{"formula": "Sb2Se2BrCl", "sg": "Pm", "xc": "rVV10", "cell volume per atom [Å³/atom]": 29.7}